Simulation summary

Crystal & System & Method & Remark & Result \\
\hline
S vacancy with added H near the interface of amorphous Al$_2$O$_3$ on monolayer MoS$_2$ & interface 1, 1.5 Å deep in the monolayer MoS$_2$ & HISS & one site in one model; not checked against measurements & ΔE of passivation with a H$_2$ molecular reference at E$_F$ = E$_{midgap}$(1L MoS$_2$), negative = exothermic -0.61 eV \\
near-interfacial Au_Si defect with H incorporated in Si$_4$O$_5$N$_2$-on-Si(001) & distance from interface 1 into the Si: 3.4 Å & HISS & one site in one model; not checked against measurements & energy of the passivation reaction with respect to free H$_2$ molecules, for a Fermi level at the center of the Si bandgap (negative values exothermic) -0.32 eV \\
oxygen-vacancy–hydrogen complex near the amorphous SiO$_2$/amorphous InGaZnO$_4$ interface (model no. 2) & in the amorphous InGaZnO$_4$, 1.2 Å away from interface 1 & HSE06 & one site in one model; the defect moves or rebonds away from this site; a lower state of another sort isn't counted; an unsure charge correction; a lower structure may be missing; the passivant doesn't stay bonded at the defect; its depth differs with its charge; not checked against measurements & defect passivation energy, H$_2$ molecule reference, mid-gap Fermi level of amorphous InGaZnO$_4$ (negative = energy released) -1.57 eV \\
an O vacancy with added H near the interface of Al2O3 on As-terminated In0.5Ga0.5As(001) & 2.8 Å into the amorphous Al2O3 from interface 1, the upper As-terminated (001) face of In0.5Ga0.5As against Al2O3 & HISS & one site in one model; not checked against measurements & reaction energy ΔE of passivation by atom exchange with H$_2$ molecules, for a Fermi level in the middle of the In$_{0.5}$Ga$_{0.5}$As band gap (ΔE < 0 if exothermic) -0.33 eV \\
Ge on Ga's site with added H near the interface of amorphous HfO2 on amorphous InGaZnO4 & 2.9 Å into the amorphous InGaZnO4 from interface 1 & HSE06 & one site in one model; not checked against measurements & defect passivation energy, H$_2$ molecule reference, mid-gap Fermi level of amorphous InGaZnO$_4$ (negative = energy released) -1.75 eV \\
Si on Ga's site with added H near the interface of Si3N4 on the polar faces of Al0.25Ga0.75N & 3.2 Å inside Al$_{0.25}$Ga$_{0.75}$N from interface 1, where its (0001) metal face meets Si$_3$N$_4$ & r2SCAN & one site in one model; the passivant doesn't stay bonded at the defect; not checked against measurements & reaction energy ΔE of passivation by atom exchange with H$_2$ molecules, for a Fermi level in the middle of the Al$_{0.25}$Ga$_{0.75}$N band gap (ΔE < 0 if exothermic) 0.88 eV \\
V_O–H complex near the a-HfO$_2$/a-Al$_2$O$_3$ interface & in the amorphous Al$_2$O$_3$, 1.9 Å away from interface 1 & r2SCAN & one site in one model; a lower structure may be missing; not checked against measurements & defect passivation energy, H$_2$ molecule reference, mid-gap Fermi level of amorphous HfO$_2$ (negative = energy released) -0.39 eV \\
oxygen-vacancy–hydrogen complex near the amorphous HfO$_2$/amorphous SiO$_2$ interface (model no. 2) & in the amorphous HfO$_2$, 0.3 Å away from interface 1 & HISS & one site in one model; a lower structure may be missing; the passivant doesn't stay bonded at the defect; an unsure charge correction; not checked against measurements & defect passivation energy, H$_2$ molecule reference, mid-gap Fermi level of amorphous HfO$_2$ (negative = energy released) -0.22 eV \\
C_Si + H near the SiO$_2$/4H-SiC interface on the (11-20) face & depth 2.3 Å in 4H-SiC, interface 1 & HISS & one site in one model; not checked against measurements & reaction energy of defect passivation against molecular H$_2$, with the Fermi level half the band gap above the 4H-SiC valence band edge (positive if endothermic, negative if exothermic) 0.20 eV \\